First-principles data

Compound	System	Theory	Remark	(d_4,5 − d_bulk)/d_bulk for cation planes numbered from the +P face [%]	(d_5,6 − d_bulk)/d_bulk for cation planes numbered from the +P face [%]	(d_6,7 − d_bulk)/d_bulk for cation planes numbered from the +P face [%]
free-standing ZrO2 slab (parent phase: polar orthorhombic Pca21, orientation: (011), cation layers: 8)	polar axis: c, surface substitution: O by NH, 3 per face, cell area: 38 Å²	r2SCAN+rVV10	not checked against measurements	-1.7	-1.5	7.2